First-principles data

Task: estimate the HSE06 on r2SCAN geometries result for an O atom (bonded to 3 Ga; 3.28 Å from the defect) at interstitial H (charge +1; as a hydroxyl; nearest metals Ga at 2.2 Å, Ga at 2.5 Å, Ga at 2.7 Å, In at 2.8 Å and Ga at 3.3 Å) in a-In–Ga–Zn–O with cation ratio In:Ga:Zn = 2:2:1 (remark: such values missed their lab check; a learned potential made the glass).
Answer: ¹⁷O QCC (C_Q) 4.61 MHz